Formula  Space group  Case  Method  Remark  Result
PbMg3S4  R3m  at 1 GPa  DFT-r2SCAN  -  volume 24.7 Å³/atom
monoclinic NaNi2O8P2  P2_1/c  -  PBE+U  -  formation energy -2.15 eV/atom
orthorhombic AgF12Mn5  Cmmm  -  PBE+U  -  formation energy -2.73 eV/atom
rhombohedral ordered Ge0.9Si0.1  R3m  -  DFT-r2SCAN  -  calculated band gap 0.67 eV
hexagonal Fe4MnW  P6_3mc  -  DFT-PBE  -  net magnetic moment 1.04 μB/atom
hexagonal yttrium disilicide (YSi2)  P6/mmm  -  DFT-PBEsol  without LO-TO splitting  highest zone-center phonon frequency 417 cm-1
rhombohedral BInSb2  R3m  -  PET-OMAD-S (machine-learned potential)  -  lowest optical phonon at the zone centre (negative if imaginary) 43.87 cm⁻¹
fluorite HfH2  Fm-3m  -  DFT-PBE  doubtful; without LO-TO splitting  highest zone-center phonon frequency 1240 cm-1